Simulation summary

formula; case; method; remark; bonded O–Si distance [Å]; surface–adsorbate O–Hf bond length [Å]
(101) face of alpha-cristobalite SiO2 carrying 4.9 hydroxyls per square nanometre as single silanols; "surface O atom (bonded to Si, and to Hf of the adsorbate; 0.3 Å below the adsorbate-free surface's top heavy atom) beside the adsorbed product of the step O-Hf(NEtMe)3* + N2H4 → O-Hf(NEtMe)2(NHNH2)* + HNEtMe (earlier: Hf(NEtMe)4 binds at O-H and loses NEtMe as HNEtMe), adsorbed at an areal density of 0.61/nm²"; r2SCAN+rVV10; the product may have lower forms; 1.60; 1.97